Calculated properties

Within PBE0@PBE, GaAl5As6 (space group No. 25) (+1% uniaxial strain parallel to [010]) is found to have a computed minimum direct energy gap of 2.634 eV.
TaTi3Si2Ge2 (space group No. 47) was studied in MACE-MPA-0 (machine-learned potential), where its formation enthalpy equals -0.40 eV/atom.
Within GGA-PBE, C15 TaCo2 (space group No. 227) is found to have a magnetic moment of 0.22 μB/atom.
Within GGA-PBE, Sr4ZrTi3O12 (space group No. 47) (pressure: 4 GPa) is found to have an orientationally averaged effective hole mass (harmonic average) of 1.247 mₑ.
In2B2P3As (space group Pmm2) (+1.5% biaxial strain in the (100) plane) was studied in GGA-PBEsol, where its density of electronic states g(E) within roughly 0.2 eV on either side of the Fermi level equals 0.172 states/eV per atom, its energy relative to the unstrained structure equals 4.205 meV per atom and its mean in-plane stress (negative in compression) equals 2.058 GPa.
Within LDA, WReO6 (space group P4/mmm) (+1% uniaxial strain along [001]) is found to have a density of electronic states g(E) within roughly 0.2 eV on either side of the Fermi level of 0.169 states/eV per atom.
Within LDA, SnGe (space group Imm2) is found to have a V/N of 27.3 Å³/atom.
A 2D slab of SrHfTe6 was studied in GGA-PBEsol (remark: doubtful), where its work function φ equals 5.09 eV.